Simulation summary

unfunctionalized TiN(100), ordered monolayer of the alcohol C8H18O (R-OH → RO* + ½ H2, R = octyl), 3.2 molecules per nm², 2 per cell by optB88-vdW on rev-vdW-DF2 geometries (remark: not checked against measurements; noisy by about 0.05 eV) -> work function of the unfunctionalized surface 3.19 eV
unfunctionalized RuO$_{2}$(110), ordered monolayer of the thiol C18H38S (R-SH → RS* + H*, R = octadecyl, H* on a surface anion), 2.55 molecules per nm², 1 per cell by r²SCAN+rVV10 on rev-vdW-DF2 geometries (remark: not checked against measurements; r2SCAN+rVV10's magnetism here may be an artefact) -> work function of the unfunctionalized surface 5.60 eV
bare Al(111) surface, ordered monolayer of the phosphonic acid C11H26NO3P (R-PO(OH)2 → RPO3H* + ½ H2, R = 11-aminoundecyl), 4.15 molecules per nm², 2 per cell by optB88-vdW on rev-vdW-DF2 geometries (remark: not checked against measurements; noisy by about 0.05 eV) -> work function of the unfunctionalized surface 4.21 eV
bare Ti(0001), ordered monolayer of the carboxylic acid C5H10O2 (R-COOH → RCOO* + ½ H2, R = butyl), 5.39 molecules per nm², 2 per cell by rev-vdW-DF2 (remark: not checked against measurements; r2SCAN+rVV10's magnetism here may be an artefact) -> work function of the unfunctionalized surface 4.59 eV
bare Pt(111), ordered monolayer of the alcohol C10H5F17O (R-OH → RO* + ½ H2, R = 1H,1H,2H,2H-perfluorodecyl), 3 molecules per nm², 1 per cell by optB88-vdW on rev-vdW-DF2 geometries (remark: not checked against measurements; noisy by about 0.05 eV) -> work function of the unfunctionalized surface 5.99 eV
bare Rh(111) surface, ordered monolayer of the phosphonic acid C8H19O3P (R-PO(OH)2 → RPO3H* + ½ H2, R = octyl), 3.22 molecules per nm², 1 per cell by optB88-vdW on rev-vdW-DF2 geometries (remark: not checked against measurements; noisy by about 0.05 eV) -> work function of the unfunctionalized surface 5.47 eV
bare Cu(110) surface, ordered monolayer of the amine C18H39N (R-NH2 → RNH2*, R = octadecyl), 4.46 molecules per nm², 2 per cell by BEEF-vdW on rev-vdW-DF2 geometries (remark: not checked against measurements) -> work function of the unfunctionalized surface 4.65 eV
bare Nb(110), ordered monolayer of the carboxylic acid C7H6O2 (R-COOH → RCOO* + ½ H2, R = phenyl), 4.34 molecules per nm², 2 per cell by rev-vdW-DF2 (remark: not checked against measurements) -> work function of the unfunctionalized surface 4.70 eV
unfunctionalized NiAl(110), ordered monolayer of the carboxylic acid C9H18O2 (R-COOH → RCOO* + ½ H2, R = octyl), 3.46 molecules per nm², 2 per cell by optB88-vdW on rev-vdW-DF2 geometries (remark: not checked against measurements; noisy by about 0.05 eV) -> work function of the unfunctionalized surface 4.88 eV
bare Ir(111), ordered monolayer of the alcohol C12H26O (R-OH → RO* + ½ H2, R = dodecyl), 3.93 molecules per nm², 1 per cell by rev-vdW-DF2 (remark: not checked against measurements) -> work function of the unfunctionalized surface 5.78 eV
bare Ag(111) surface, ordered monolayer of the carboxylic acid C7H5F9O2 (R-COOH → RCOO* + ½ H2, R = 1H,1H,2H,2H-perfluorohexyl), 3.47 molecules per nm², 1 per cell by optB88-vdW on rev-vdW-DF2 geometries (remark: not checked against measurements; noisy by about 0.05 eV) -> work function of the unfunctionalized surface 4.77 eV
bare CoSi2(111), ending in a Si-Co-Si trilayer, ordered monolayer of the carboxylic acid C5H10O2 (R-COOH → RCOO* + ½ H2, R = butyl), 5.47 molecules per nm², 2 per cell by optB88-vdW on rev-vdW-DF2 geometries (remark: not checked against measurements; noisy by about 0.05 eV) -> work function of the unfunctionalized surface 5.31 eV